{"formula": "calcite-type CMnO3", "case": "+2% uniaxial strain parallel to [0001]", "xc": "HSE06 hybrid DFT", "calculated bandgap energy [eV]": 5.37}